Computed values

| Crystal | Space group | Case | Theory | Remark | Ionization energy [eV] | measured |
|---|---|---|---|---|---|---|
| wurtzite ZnTe | P63mc | (11-20) surface, 8.6 Å film | DFT (PBEsol) | - | 5.35 | ZnTe (F-43m): ionisation energy = 5.79 eV |
| As2MgO6 (100) | P4_2/mnm, tetragonal | 8.9 Å thick film | r2SCAN meta-GGA | - | 8.69 | - |
| BiSbSnTe4 | - | atomically thin sheet | SCAN | doubtful | 4.63 | - |
| CdMgSSe (11-20) | P3m1, trigonal | 4.2 Å thick film | r2SCAN meta-GGA | - | 6.61 | - |
| MoS2 | - | atomically thin sheet | DFT (PBE) | - | 5.94 | - |
| rock salt AlN (110) | - | 17.2 Å thick film | DFT (PBEsol) | - | 4.59 | AlN (P63mc): ionisation energy = 9.5 eV (air-exposed epitaxial film, unchanged after sputter and anneal, synchrotron ARUPS) |
| orthorhombic MgN2Si (100) | - | 13.2 Å thick film | PBE0@PBE | - | 6.12 | - |
| BiClO2Sr (100) | Cmcm, orthorhombic | 8.5 Å thick film | r2SCAN meta-GGA | - | 5.99 | - |